First-principles data

Formula & Space group & Functional & Cell volume per atom [Å3/atom] \\
\hline
Hf$_{2}$TaNi & P4/mmm, No. 123 & r2SCAN meta-GGA & 17.9 \\